Calculated properties

Task: estimate the optB88-vdW result for TiPdAl [P63/mmc].
Answer: atomic volume 15.3 Å3/atom

Task: estimate the PET-OMAD-S (machine-learned potential) result for MgZn5S3Te3 [No. 156].
Answer: bulk elastic modulus 55 GPa

Q: What does r2SCAN give for Ag2SnH6 [No. 164] (remark: without LO-TO splitting)?
A: The highest-frequency Γ mode without LO–TO splitting is 1722 cm⁻¹.

Task: estimate the HSE06+D3(BJ) result for In4Se3S [No. 6].
Answer: formation energy per atom -0.62 eV per atom